Simulation summary

The (11-20) surface of Al2NP (R3m) (6.9 Å film) was studied in TPSS, where its calculated smallest direct gap equals 1.559 eV. Within DFT-PBE, the (100) facet of orthorhombic In5N2P3 (Imm2, no. 44) (7.8-Å-thick slab) is found to have a calculated smallest direct gap of 0.991 eV.